[DFT (r2SCAN)] non-crystalline InGaZnO4, In atom (bonded to 6 O; 3.37 Å from the defect) at an O vacancy holding two H (charge +2; as one H on metal and a hydroxyl; the missing O was bonded to 3 In and 1 Zn; nearest metals In at 1.8 Å, Zn at 2.0 Å, In at 2.4 Å, In at 2.6 Å and Ga at 3.5 Å) (remark: such values missed their lab check, which had only other elements; a learned potential made the glass; includes a lasting rearrangement of the glass): quadrupole coupling C_Q of ¹¹⁵In = -237 MHz, field-gradient asymmetry η = 0.22